First-principles data

reaction Ir(MeCp)(chd)* → Ir(MeCp)* + chd* on Ir(111), chd: 1,3-cyclohexadiene by RPBE//rev-vdW-DF2 (remark: the path may rise further; only an estimate, as no saddle converged) -> transition-state energy referenced to the vapour-phase reactant 2.16 eV
decomposition of surface-bound BH₃ to surface-bound BH₂ and H on Rh(111) with 23.8 coadsorbed B atoms per nm², A = 1.01 nm² by RPBE//rev-vdW-DF2 (remark: the layer has a lower arrangement that the search missed; the surface itself rearranges; counts from the reactant's rearranged layer; the top may be too high, as its layer is in a higher form than the reactant's) -> transition-state energy referenced to the vapour-phase reactant -1.25 eV, change in apparent activation energy relative to the clean surface, both measured from the gas phase 0.75 eV